{"formula": "forward reaction hfac* + O* → CF₃C(O)CC(CF₃)O* + OH* on the (100) surface of Ir", "case": "hfac: hexafluoroacetylacetonate", "xc": "harmonic transition-state theory on r2SCAN+rVV10//rev-vdW-DF2", "remark": "the same calculation in rev-vdW-DF2 missed its lab check on barriers; the barrier may be too low, as DFT didn't follow the whole path", "log10 k_fwd (s⁻¹ per site, unit coverages) at 200 °C": 3.9, "log10 k_fwd (s⁻¹ per site, unit coverages) at 300 °C": 5.5, "log10 k_fwd (s⁻¹ per site, unit coverages) at 400 °C": 6.6, "lg(k_rev/s⁻¹) at 300 °C, site-normalised, unit coverages": 1.7}
{"formula": "*N₂O → *NO + *N on CO*-precovered Rh(111), 9.9 CO* nm⁻²", "case": "simulation cell of 1.01 nm² in the surface plane", "xc": "harmonic transition-state theory on rev-vdW-DF2", "remark": "this method missed its lab check on clean surfaces' barriers; the barrier may be too high, as the path starts above the reactants' lowest state; the barrier may be too low, as DFT didn't follow the whole path; an earlier saddle may be higher", "log10 of the forward rate constant in s⁻¹ at 200 °C": 4.5, "log10 of the forward rate constant in s⁻¹ at 300 °C": 5.8, "log10 of the forward rate constant in s⁻¹ at 400 °C": 6.8, "lg(k_rev/s⁻¹) at 300 °C, site-normalised, unit coverages": 1.1, "log10 of the reactive sticking probability at 300 °C, assuming no blocking by the layer": -5.4}
{"formula": "aluminum-assisted abstraction MoF₆* + Al* → MoF₅* + AlF* on Mo(110) precovered with 14.3 Al per nm²", "case": "simulation cell of 1.12 nm² in the surface plane", "xc": "harmonic transition-state theory on r2SCAN+rVV10//rev-vdW-DF2", "remark": "the same calculation in rev-vdW-DF2 missed its lab check on clean surfaces' barriers; an adsorbed state may be short-lived; the path may rise further; only an estimate, as no saddle converged; may be too fast, as any rise to the separated fragments isn't counted", "log10 k_fwd (s⁻¹ per site, unit coverages) at 200 °C": 6.9, "log10 k_fwd (s⁻¹ per site, unit coverages) at 300 °C": 7.8, "log10 k_fwd (s⁻¹ per site, unit coverages) at 400 °C": 8.4}
{"formula": "decomposition of CH₃CH₂OH* into CH₂CH₂OH* and H* over Ru(0001) with MeCp preadsorbed at 1.9 × 10¹⁴ cm⁻²", "case": "simulation cell of 1.59 nm² in the surface plane", "xc": "harmonic transition-state theory on optB88-vdW//rev-vdW-DF2", "remark": "the same calculation in rev-vdW-DF2 missed its lab check on clean surfaces' barriers", "log10 of the forward rate constant in s⁻¹ at 200 °C": 2.7, "log10 of the forward rate constant in s⁻¹ at 300 °C": 4.3, "log10 of the forward rate constant in s⁻¹ at 400 °C": 5.5, "lg(k_rev/s⁻¹) at 300 °C, site-normalised, unit coverages": 3.8}
{"formula": "reaction Hf(MeCp)2(NH3)* → Hf(MeCp)(NH3)* + (MeCp)* on Hf/N-terminated HfN(100)", "xc": "harmonic transition-state theory on r2SCAN+rVV10//rev-vdW-DF2", "remark": "the same calculation in rev-vdW-DF2 missed its lab check on barriers", "log10 of the forward rate constant in s⁻¹ at 200 °C": 5.9, "log10 of the forward rate constant in s⁻¹ at 300 °C": 7.4, "log10 of the forward rate constant in s⁻¹ at 400 °C": 8.5, "lg(k_rev/s⁻¹) at 300 °C, site-normalised, unit coverages": 0.3}